{"compound": "AgMnHF6", "space_group": "#1", "method": "r2SCAN+U", "formation energy [eV/atom]": -2.02}
{"compound": "CdBeTe2", "space_group": "Pmc21", "method": "r2SCAN+rVV10", "energy above hull [meV/atom]": 40, "cohesive energy [eV/atom]": 3.01, "density [g/cm³]": 5.59, "formation energy with spin-orbit coupling [eV/atom]": -0.440}